DFT results

formula, symmetry, system, functional, remark, result
tetragonal copper silver indium sulfide CuAgIn2S4, I-4, -, PET-OMAD-S (machine-learned potential), -, bulk elastic modulus 67 GPa
rhombohedral Be4Mg3Se2Te5, R3m, -, HSE06, -, "calculated direct gap Eg,dir 2.479 eV; hole effective mass (harmonic mean over directions) 0.492 mₑ"
hexagonal iridium silicide Ir2Si3, P63/mmc, -, PET-OMat-S (machine-learned potential), without LO-TO splitting, highest phonon wavenumber at q = 0 (without LO–TO splitting) 367 cm^-1
tetragonal PbTiO3, P4mm, +0.75% shear strain between [001] and [100], PBEsol, -, ΔE vs. the undeformed cell 0.122 meV/atom; τ 0.410 GPa
monoclinic strontium calcium selenide SrCaSe4, C2, -, PET-OMat-S (machine-learned potential), -, atomic volume 28 Å³/atom
tetragonal scandium indium nitride ScInN2, P4/nmm, -, PET-OMat-S (machine-learned potential), without LO-TO splitting, highest phonon wavenumber at q = 0 (without LO–TO splitting) 572 cm^-1
orthorhombic barium calcium tin oxide BaCaSn2O6, Imm2, -, r²SCAN, without LO-TO splitting, highest phonon wavenumber at q = 0 (without LO–TO splitting) 745 cm^-1
rhombohedral lithium iridium selenide LiIrSe2, R-3m, under biaxial strain of +1.5% in the (11-20) plane, r²SCAN, without LO-TO splitting, highest phonon wavenumber at q = 0 (without LO–TO splitting) 210 cm^-1
monoclinic lead oxide Pb2O3, P21/c, "+3% [100] uniaxial strain, lateral dimensions fixed", r²SCAN, -, minimum optical phonon frequency ω_min at the Γ point (imaginary modes negative) 36.61 cm^-1; ε∞ (isotropic average) 6.479; mean long-wavelength refractive index 2.545
tetragonal Cs2SeI4, I4/mmm, -, HSE06, without LO-TO splitting, highest phonon wavenumber at q = 0 (without LO–TO splitting) 138 cm^-1
hexagonal Zr2N2Te, P63/mmc, -, PBEsol, -, density of states within about 0.2 eV of the Fermi energy 0.121 states/eV per atom
MgCd5S3Se3, P3m1, -, PET-MAD-S 1.6+D3(BJ) (machine-learned potential), -, ΔEf -0.9 eV/atom